DFT results

TiIrRuCu (Pmmm) by r²SCAN → E_form -0.4 eV/atom
TaVNbRu (Imma) by GGA-PBEsol → E_form -0.2 eV/atom
orthorhombic RbKNaTiOF5 (Imm2, No. 44) by optB86b-vdW (remark: doubtful: it includes the strain energy of another functional's geometry) → E_form -3.2 eV/atom
double perovskite Sr2AlTaO6 (Fm-3m, No. 225) by GGA-PBEsol → E_form -3.2 eV/atom
trigonal silver titanium fluoride (Ag2TiF6) (P-31m, No. 162) by GGA-PBEsol → E_form -2.3 eV/atom
GeSe (Cmcm) by HSE (remark: doubtful: it includes the strain energy of another functional's geometry) → E_form -0.2 eV/atom [experimental value: GeSe (Pnma): formation enthalpy -50.3 kJ/mol (298.15 K, fluorine combustion calorimetry)]
cubic copper carbide (Cu2C) (Fm-3m, No. 225) by GGA-PBEsol → E_form 0.9 eV/atom
rhombohedral strontium zinc oxide (SrZnO2) (R-3m, No. 166) by GGA-PBEsol → E_form -2.0 eV/atom
orthorhombic Ge2Sn5C (Amm2, No. 38) by GGA-PBEsol → E_form 0.4 eV/atom
Ag5Au (Pmmm) by GAM → E_form 0.0 eV/atom
monoclinic W4Mo intermetallic (C2/m, No. 12) by HSE (remark: doubtful: it includes the strain energy of another functional's geometry) → E_form 0.0 eV/atom
orthorhombic CdPbGeO4 (Pmc2_1, No. 26) by r2SCAN+rVV10 → E_form -1.1 eV/atom
tetragonal GdInAl3 intermetallic (I4mm, No. 107) by HSE (remark: not the ground state) → E_form -0.2 eV/atom
tetragonal aluminum tin telluride (Al2SnTe) (I-42d, No. 122) by GGA-PBEsol → E_form -0.1 eV/atom
rhombohedral strontium nickel copper silicide (SrNiCuSi) (R3m, No. 160) by rVV10 → E_form -0.4 eV/atom
Pt3Ag2 (P-3m1) by GGA-PBEsol → E_form 0.0 eV/atom
tetragonal lithium gallium chloride (LiGaCl4) (I-4, No. 82) by HSE → E_form -1.5 eV/atom
trigonal V2SSeTe2 (P3m1, No. 156) by rVV10 → E_form -0.5 eV/atom
ScTiMn4 (F-43m) by optB88-vdW → E_form -0.2 eV/atom
monoclinic PbB2SO2F2 (Cm, No. 8) by rVV10 → E_form -2.1 eV/atom
In6P3NSb2 (P3m1) by HSE → E_form 0.0 eV/atom
tetragonal MgZrRh intermetallic (P4/nmm, No. 129) by DFT-LDA → E_form -0.5 eV/atom
tetragonal BSi2As (I-42d, No. 122) by HSE (remark: doubtful: it includes the strain energy of another functional's geometry) → E_form -0.1 eV/atom
orthorhombic TiRuCN (Pmm2, No. 25) by AM05 (remark: doubtful: it includes the strain energy of another functional's geometry) → E_form -0.2 eV/atom